Computed values

| compound | method | result |
|---|---|---|
| Ti(CH3NCH2)(N(CH3)2)3 adsorbed on Si-terminated C54-TiSi2(111) | rev-vdW-DF2 | minimum adsorbate–surface Ti–Si distance 2.89 Å; shortest Ti(adsorbate)–Ti(surface) bond length 3.08 Å; minimum adsorbate–surface C–Si distance 2.01 Å; minimum adsorbate–surface N–Si distance 1.86 Å; longest titanium-nitrogen bond length in the adsorbate 2.31 Å; longest carbon-nitrogen bond length in the adsorbate 1.48 Å |
| Ti(CH3NCH2)(N(CH3)2)3 adsorbed on Si-terminated TiSi(210) (axes b < c < a) | rev-vdW-DF2 | minimum adsorbate–surface Ti–Si distance 2.75 Å; shortest Ti(adsorbate)–Ti(surface) bond length 3.29 Å; minimum adsorbate–surface C–Si distance 2.17 Å; minimum adsorbate–surface C–Ti distance 2.41 Å; minimum adsorbate–surface H–Ti distance 2.04 Å; minimum adsorbate–surface N–Ti distance 2.11 Å |